First-principles data

Within revPBE+D3, seligmannite (AsCuPbS$_3$) (remark: of the electrons alone, at long wavelengths) is found to have a refractive index of 3.26 and a birefringence of 0.127. Within revPBE+D3, cubic F$_2$Sr (space group #225) (remark: of the electrons alone, at long wavelengths) is found to have a refractive index of 1.48 and a birefringence of 0.000. Measurements on F2Sr (Fm-3m) find a refractive index of 1.438 (single crystal, at 589 nm, undoped, refractometer). Eu$_2$O$_{12}$W$_3$ (space group #15) was studied in HSE (remark: of the electrons alone, at long wavelengths), where its refractive index equals 1.92 and its birefringence equals 0.0428. Bi2O2Se (space group I4/mmm) (on the r2SCAN structure) was studied in r²SCAN with independent particles and G0W0's gap, at 589 nm, where its refractive index equals 3.85 and its birefringence equals 0.794. Within BLYP, rock-salt KBr (space group Fm-3m) (remark: of the electrons alone, at long wavelengths) is found to have a refractive index of 1.56 and a birefringence of 0.000. Measurements on it find a refractive index of 1.53. Within r²SCAN with independent particles and HSE06's gap, at 589 nm, rock-salt ClLi (space group #225) (on the r2SCAN structure) is found to have a refractive index of 1.73 and a birefringence of 0.000. In experiments on it, the refractive index is 1.662 (NaCl type, at 589 nm, 291 K). brown phase BaCuNd$_2$O$_5$ was studied in PBE+D3 (remark: of the electrons alone, at long wavelengths), where its refractive index equals 2.37 and its birefringence equals 0.125. Within r²SCAN with spin-orbit coupling, GaSb (on the r2SCAN+rVV10 structure) (remark: by independent particles and with the shift to HSE06's gap, at long wavelengths) is found to have a refractive index of 3.73 and a birefringence of 0.000. When it is measured, the refractive index is 3.82 (zincblende, at 1708 nm). orthorhombic YFeO3 (space group Pnma) (on the r2SCAN+rVV10 structure) was studied in HSE (remark: on the structure from r²SCAN+rVV10, of the electrons alone, at long wavelengths), where its refractive index equals 2.23 and its birefringence equals 0.0497. Measurements on it find a size of the birefringence of 0.034 (single crystal, n_a - n_b, light along c, wavelengths 1100-1800 nm; later compensator data somewhat smaller, polarization rotation spectrum). Within GGA-PBEsol, barite-type O$_4$PbS (remark: of the electrons alone, at long wavelengths) is found to have a refractive index of 1.96 and a birefringence of 0.0221. When it is measured, the refractive index is 1.9 (anglesite, at 589 nm) and the size of the birefringence is 0.017 (anglesite, single crystal, at 589 nm). aragonite CaCO3 (space group Pnma) was studied in r²SCAN (remark: of the electrons alone, at long wavelengths), where its refractive index equals 1.66 and its birefringence equals 0.159. In the lab, it shows a refractive index of 1.63 (aragonite, at 589 nm, average over directions) and a size of the birefringence of 0.155 (aragonite, at 589 nm, biaxial, gamma minus alpha). Within HSE, AlCa$_2$NbO$_6$ (space group #14) (remark: of the electrons alone, at long wavelengths) is found to have a refractive index of 2.00 and a birefringence of 0.0128.